With DFT-PBEsol, we obtain for Ti4Mn3Rh (P4/mmm) a formation energy of -0.5 eV/atom.
Calculations on cubic AgMgPd$_2$ (Fm-3m) with DFT-r2SCAN yield a formation energy of -0.4 eV/atom.
With DFT-HSE06, we obtain for cubic BiSbTl$_2$ (F-43m) (remark: doubtful: it includes the strain energy of another functional's geometry) a formation energy of 0.1 eV/atom.
With WC, we obtain for La2Rh3Al (R-3m) a formation energy of -0.8 eV/atom.
With DFT-PBEsol, we obtain for tetragonal Fe$_2$Mg$_4$Rh$_8$ScZr (I4/mmm) a formation energy of -0.5 eV/atom.
With DFT-r2SCAN, we obtain for monoclinic FeISe$_2$ (C2/m) (remark: doubtful: it includes the strain energy of another functional's geometry) a formation energy of -0.1 eV/atom.
Calculations on rhombohedral Pd$_3$Sn$_4$ (R-3m) with DFT-HSE06 (remark: doubtful: it includes the strain energy of another functional's geometry) yield a formation energy of -0.5 eV/atom.
Calculations on hexagonal MoNi$_7$ (P-6m2) with PET-OMat-S (machine-learned potential) yield a formation energy of 0.0 eV/atom.
With DFT-PBEsol, we obtain for monoclinic ordered BeGeP$_{1.5}$Sb$_{0.5}$ (C2) a formation energy of -0.1 eV/atom.
Calculations on trigonal C$_6$Nb$_3$Ta$_2$Ti (P3m1) with DFT-PBEsol yield a formation energy of 0.0 eV/atom.
With vdW-DF-C09, we obtain for LaTiSbO6 (P312) (remark: doubtful: it includes the strain energy of another functional's geometry) a formation energy of -2.7 eV/atom.
Calculations on Au2ScAsSe4 (I-4) with PET-OMat-S (machine-learned potential) yield a formation energy of -0.4 eV/atom.
Calculations on triclinic Co$_2$Cu$_6$Ni$_3$Pt$_5$ (P1) (P1-ordered, unlike-pair fraction 62%) with DFT-PBEsol yield a formation energy of 0.0 eV/atom.
Calculations on TbAgS2 (R-3m) with DFT-PBEsol yield a formation energy of -1.3 eV/atom.
Calculations on Nb2ReS6 (Cm) with r2SCAN+D3(BJ) yield a formation energy of -1.2 eV/atom.
With DFT-HSE06, we obtain for rhombohedral CoCrO$_6$Y$_2$ (R-3) (remark: doubtful: it includes the strain energy of another functional's geometry) a formation energy of -2.8 eV/atom.
Calculations on triclinic C$_{16}$H$_{22}$Br$_6$F$_2$N$_2$Pb (P-1) with DFT (LDA) yield a formation energy of -0.4 eV/atom.
With OFR2, we obtain for rhombohedral AsTe$_2$ (R-3m) (remark: doubtful: it includes the strain energy of another functional's geometry) a formation energy of 0.1 eV/atom.
With WC, we obtain for tetragonal CaFeGeO$_6$Sr (P4/nmm) (remark: doubtful: it includes the strain energy of another functional's geometry) a formation energy of -2.2 eV/atom.
With DFT-PBEsol, we obtain for HoFe3Zn2 (P6/mmm) a formation energy of 0.0 eV/atom.
Calculations on CdSiBr6 (R-3) with MS2 yield a formation energy of -0.7 eV/atom.
With WC, we obtain for monoclinic ordered Cu$_2$Zn$_{0.5}$Hg$_{0.5}$SnSe$_3$Te (Cm) (remark: doubtful: it includes the strain energy of another functional's geometry) a formation energy of -0.2 eV/atom.
With DFT (LDA), we obtain for monoclinic Mo$_2$Se$_4$Te$_2$Zr (Cm) (remark: doubtful: it includes the strain energy of another functional's geometry) a formation energy of -0.7 eV/atom.
Calculations on CaMnCl4 (P2/m) with rev-vdW-DF2 yield a formation energy of -1.9 eV/atom.